DFT results

PBEsol gives Sr2Cu2SiGe (P-6m2) a volume per atom of 22.4 Å3/atom.
PBEsol+SOC predicts that LaEuPo2 (P4/mmm) (+0.75% shear strain between [001] and [100]) has a density of states within about 0.2 eV of the Fermi energy of 0.683 states/eV per atom, a maximum site-projected spin moment of 6.589 Bohr magnetons and a maximum absolute site-resolved orbital moment m_orb of 0.137 Bohr magnetons.
In experiments on unstrained SnS (Pnma), the band gap is 1.1 eV. HSE06 gives alpha-SnS (-2.25% biaxial strain in the (001) plane, other dimensions held) a calculated electronic band gap of 1.01 eV.
LDA predicts that YLiO2 (R-3m) has a min. optical phonon freq. at Γ (imag. as negative) of 74.01 cm⁻¹.
MN15-L gives Hf3MoSe5Te3 (P3m1) a calculated electronic band gap of 0.00 eV.
B1WC gives ScGaAlN3 (Imm2) (-3% biaxial strain in the (001) plane) a calculated electronic band gap of 2.55 eV.
MS0 gives Na2MgZrTe4 (P2/m) a heat of formation of -0.98 eV atom⁻¹.
PBEsol predicts that Al4SnSb (P4/mmm) has a min. optical phonon freq. at Γ (imag. as negative) of 49.49 cm⁻¹, a ρab (phonon-limited, 300 K) of 23.51 μΩ-cm, a c-axis resistivity due to electron-phonon scattering at 300 K of 13.21 μΩ-cm, an electron-phonon mass enhancement parameter λ of 1.039 and a 300 K electron mean free path of 5.084 nm.
r2SCAN gives CdHgSeTe (Pm) (-1.6% uniaxial strain along [001]) a longest Se–X distance (X = first-shell neighbor) of 2.721 angstrom and an average transverse strain of 0.564 %.
PBEsol predicts that CaLiIn5 (P4/mmm) has a density of states within about 0.2 eV of the Fermi energy of 0.473 states/eV per atom.
r2SCAN predicts that Ba2MgB2O6 (R-3m) has a B0 of 100 GPa.
HSEsol gives Zr2C (P-3m1) a volume per atom of 17.0 Å3/atom.
PET-OMat-S (machine-learned potential) gives SrNa2SiTe4 (I-42m) a min. optical phonon freq. at Γ (imag. as negative) of 18.66 cm⁻¹.
r2SCAN predicts that TiW5Al2C4 (P3m1) has a heat of formation of -0.07 eV atom⁻¹.
PBEsol predicts that ordered Sn0.875Si0.125 (I-42m) has a heat of formation of 0.05 eV atom⁻¹.
PBEsol+D3 gives BeZn3Se2STe (Cm) a hole eff. mass (directional harmonic avg.) of 0.314 m0.
r²SCAN+D3(BJ) gives 3R-TaS2 (-3% uniaxial strain along [0001]) an average transverse strain of 0.094 %.
In experiments on NiAl (Pm-3m), the band gap is 0 eV (CsCl structure, metallic, no gap). rVV10+SOC predicts that B2 NiAl (Pm-3m) has a calculated electronic band gap of 0.00 eV.
PBEsol predicts that Sc2Cu2C (R-3m) has a C33 of 141.7 GPa, a C44 of 48.99 GPa, a directionally averaged bare plasma frequency of 3.723 eV, a Drude plasma frequency for light polarized in the basal plane of 4.026 eV, a c-axis Drude plasma frequency of 3.026 eV and a ρ0λ averaged over transport directions of 16.69 10⁻¹⁶ Ω m².
r2SCAN gives Zn3Ga2Se6 (R3) (+2% uniaxial strain along [0001], other dimensions held) a min. optical phonon freq. at Γ (imag. as negative) of 56.30 cm⁻¹, a ⟨ε∞⟩ of 6.466 and a long-wavelength refractive index n∞ averaged over polarisation directions of 2.543.
r2SCAN predicts that Tl2PdCl3Br (Amm2) has a volume per atom of 31.8 Å3/atom.
r2SCAN gives MnSiO3 (R-3) (+0.8% biaxial strain in the (0001) plane) a min. optical phonon freq. at Γ (imag. as negative) of 173.0 cm⁻¹.
As measured, CaO2 (I4/mmm) has a formation enthalpy of -652.7 kJ/mol (298 K). LDA gives CaO2 (Cmcm) a heat of formation of -2.33 eV atom⁻¹.
PBEsol gives AlNiCu4 (P4/mmm) (remark: doubtful: it relaxed to a cell whose proportions differ from the given one's by over 8%) a directionally averaged bare plasma frequency of 6.164 eV, a Drude plasma frequency for light polarized in the basal plane of 6.145 eV, a c-axis Drude plasma frequency of 6.201 eV, a ρ0λ averaged over transport directions of 8.388 10⁻¹⁶ Ω m², a (ρλ)_ab of 8.363 10⁻¹⁶ Ω m² and an out-of-plane (c-axis) ρλ product of 8.439 10⁻¹⁶ Ω m².